Simulation summary

## alpha-quartz SiO2 (P3221, no. 154), S_{O}–Zr_{Si}, charge -1, spin 1/2, about C1 symmetry, nucleus: Si with 3 O at 1.63 Å and 1 S at 2.02 Å, 3.37 Å from the atom with the most spin
DD-PBE0 on HSE06 geometries results
remark: the isotropic part lacks core polarization
²⁹Si isotropic hf coupling (Axx + Ayy + Azz)/3: -0.64 MHz
silicon-29 dipolar hyperfine coupling constant (A∥ − A_iso)/2: -2.19 MHz

## 4H-SiC (P63mc), Ga on Si's site next to a vacancy of C, 4H polytype, charge 0, spin 1/2, on the hexagonal site of Si and the quasi-cubic site of C, about Cs symmetry, nucleus: Si with 4 C at 1.88 to 1.89 Å, 3.03 Å from the atom with the most spin, mean of 2 alike
r2SCAN on HSE06 geometries results
remark: the isotropic part lacks core polarization
²⁹Si isotropic hf coupling (Axx + Ayy + Azz)/3: -24.7 MHz
silicon-29 dipolar hyperfine coupling constant (A∥ − A_iso)/2: -2.92 MHz

## diamond cubic Si, Au_{Si}–In_{Si}, charge +1, spin 1/2, about Cs symmetry, nucleus: Si with 4 Si at 2.35 to 2.36 Å, 3.76 Å from the atom with the most spin
PBEsol on HSE06 geometries results
remark: the isotropic part lacks core polarization
²⁹Si isotropic hf coupling (Axx + Ayy + Azz)/3: -8.40 MHz
silicon-29 dipolar hyperfine coupling constant (A∥ − A_iso)/2: -2.75 MHz

## beta-Si3N4 (P63/m), Y on Si's site, charge -2, spin 1/2, about Cs symmetry, nucleus: Si with 4 N at 1.72 to 1.73 Å, 7.54 Å from the atom with the most spin
HSE06 results
remark: this charge is never the stable one; the isotropic part lacks core polarization
²⁹Si isotropic hf coupling (Axx + Ayy + Azz)/3: -10.2 MHz
silicon-29 dipolar hyperfine coupling constant (A∥ − A_iso)/2: -0.55 MHz

## monoclinic ZrO2, Mg_{Zr}–Si_{Zr}, charge -1, spin 1/2, about C1 symmetry, nucleus: Si with 4 O at 1.60 to 1.68 Å, part of the defect, 3.28 Å from the atom with the most spin
HSE06 results
remark: this charge is never the stable one; the isotropic part lacks core polarization
²⁹Si isotropic hf coupling (Axx + Ayy + Azz)/3: 1.47 MHz
silicon-29 dipolar hyperfine coupling constant (A∥ − A_iso)/2: -0.45 MHz

## zinc-blende Si0.5Ge0.5, Tc_{Si} center, an ordered alloy, charge 0, spin 1/2, about D2d symmetry, nucleus: Si with 4 Ge at 2.40 Å, 7.85 Å from the atom with the most spin, mean of 8 alike
r2SCAN on HSE06 geometries results
remark: the isotropic part lacks core polarization
²⁹Si isotropic hf coupling (Axx + Ayy + Azz)/3: 0.87 MHz
silicon-29 dipolar hyperfine coupling constant (A∥ − A_iso)/2: 0.09 MHz